Simulation summary

According to SCAN, Zn4Mg3O7 (R3m, no. 160) (R3m order with 14% unlike pairs) (remark: doubtful: it includes the strain energy of another functional's geometry) has an energy measured from that of the R3m ordering with an unlike-pair fraction of 29% of 3.133 meV per atom. At the PET-MAD-S 1.6 (machine-learned potential) level, Nb6AlSb (Pm-3) (+0.5% uniaxial strain along [111]) shows an atomic volume of 18.1 Å³ per atom. At the DFT (PBE) level, Be3HgCdSe5 (Imm2, no. 44) (+1.2% uniaxial strain along [100]) shows a d_max from Hg to its first coordination shell of 2.671 angstrom and an average transverse strain of -0.300 %. According to PBEsol0, 2H-WTe2 has a calculated minimum direct band gap of 2.190 eV. According to DFT (PBE), ZrHfGe2O8 (I-4, no. 82) (-1% biaxial strain in the (001) plane) has an electron effective mass of 0.81 m_e. At the DFT (PBE) level, PdCoFe2 (P4/mmm, no. 123) shows an atomic volume of 12.7 Å³ per atom. According to DFT (PBEsol), Ru2SrBaO6 (Amm2, no. 38) (+4.5% shear strain between [001] and [010]) has an average distance from each atom to its closest neighbor of 2.098 angstrom, a min. Ba–1NN distance of 2.625 angstrom and a d_max from Ba to its first coordination shell of 2.769 angstrom. At the PET-OMat-S (machine-learned potential) level, MnHf3 (P4/mmm, no. 123) shows a ΔHf of -0.05 eV per atom. According to TPSS, Sn2W (P6_222, no. 180) (remark: doubtful: it includes the strain energy of another functional's geometry) has a ΔHf of 0.42 eV per atom. According to DFT-LDA, PtSO (R3m, no. 160) has a calculated minimum direct band gap of 1.224 eV. At the GFN1-xTB (tight binding) level, ordered InP0.5As0.5 (P-4m2, no. 115) (+1.6% biaxial strain in the (110) plane, other dimensions held) (remark: without LO-TO splitting) shows a highest optical phonon frequency at Γ of 309 cm-1. At the DFT (PBE) level, Cd6Hg2S3Se5 (R3m) (remark: doubtful: it includes the strain energy of another functional's geometry) shows a ΔHf of -0.34 eV per atom. At the DFT (PBE) level, La4N3F3 (P2/m, no. 10) (-4.5% biaxial strain in the (001) plane) shows a harmonic average of the effective mass of holes over crystal directions of 1.195 m_e, a strain energy of 24.49 meV per atom and a mean in-plane normal stress in the tension-positive convention of -4.989 GPa. According to r2SCAN meta-GGA, TiTa2NbO8 (Immm) (+3% uniaxial strain along [100]) has an atomic volume of 11.6 Å³ per atom. At the r2SCAN meta-GGA level, CeAgCuGe2 (I-4m2) (+1% biaxial strain in the (001) plane) (remark: doubtful) shows a DOS within ~0.2 eV of EF of 1.046 states/eV per atom and a spin polarisation of the electronic states near the Fermi level of 74.48 %. According to HSEsol, AlGaInAs3 (P3m1, no. 156) has a calculated minimum direct band gap of 0.951 eV.